(0 0 1) NiFe2Se4 surface [C2/m], 15.6 Å slab by r2SCAN (remark: doubtful) → density of states within about 0.2 eV of the Fermi level 0.511 states/eV per atom, spin polarisation near the Fermi level -10.62 %, largest spin moment on one atom 2.999 μB
Ta2CrS6 [C2/m], sheet, 2 layers by HSEsol → largest spin moment on one atom 2.823 μB
InAl5Sb5As [Pm] by PET-MAD-S 1.6 (machine-learned potential) → volume 29.3 Å³/atom
(0 0 1) Pd3CuZn surface [Cmcm], 4.0 Å slab by HISS → density of states within about 0.2 eV of the Fermi level 0.297 states/eV per atom